DFT results

Crystal & System & Method & Remark & Ga 2p binding energy relative to the average for gallium in the defect-free film [eV] \\
\hline
non-crystalline InGaZnO4 formed by cooling at 3 kelvin per picosecond & Ga atom (neighbours O at 1.84, 1.85, 1.88 and 1.89 Å; nearest metal Zn at 2.98 Å; 3.36 Å from the defect) at interstitial H (charge +1; as a hydroxyl; nearest metals Zn at 2.3 Å, In at 2.7 Å, In at 2.7 Å, In at 2.8 Å and Zn at 3.0 Å) & HSE06 ΔSCF on r2SCAN geometries & not checked against measurements; a learned potential made the glass; without the cell's charged background, about 0.2 eV higher per unit of positive charge & -0.03 \\